DFT results

Calculations on a Hf atom (in C3H9HfO3; bonded to 3 O, and to 2 O of the surface) of the adsorbed product of the step O-H* + Hf(OMe)4 → O-Hf(OMe)3* + MeOH on hydroxylated monoclinic HfO2(-111) surface (2.3 terminal OH/nm², 2.3 bridging OH/nm²) (adsorbed at a surface density of 0.76 × 10¹⁴ per cm²) with r2SCAN+rVV10 (remark: the product may have lower forms) yield a shortest Hf–O bond length of 1.93 Å, a longest Hf-O bond distance of 2.06 Å, a d_min(Hf_ads–O_surf) of 1.92 Å, a maximum Hf–O bond distance to the substrate of 2.13 Å and a z coordinate relative to the highest non-hydrogen atom of the slab without adsorbate of 0.8 Å.